{"compound": "am-InGaZnO4", "system": "O atom (neighbours Ga at 1.84 Å (which has 4 O), Zn at 1.95 Å (4 O), In at 2.07 Å (5 O)), sample 2, generated by quenching, no defect introduced, smeared by 1 eV, energy axis anchored to the peak position measured for ZnO", "method": "r2SCAN with a full core hole", "remark": "such values missed their lab check; a learned potential made the glass", "O K-edge XANES onset energy at σ = 0.25 Mb [eV]": 531.95, "centroid energy of the O K-edge absorption spectrum between 528 and 548 eV [eV]": 538.85, "energy position of peak 1 of 4 in the O K-edge X-ray absorption near-edge structure [eV]": 534.8, "O K-edge absorption peak energy (2nd of 4 peaks) [eV]": 537.9, "E_peak (O K-edge absorption, peak 3 of 4) [eV]": 544.0, "energy of the 4th of 4 peaks in the oxygen K-edge X-ray absorption spectrum [eV]": 547.2}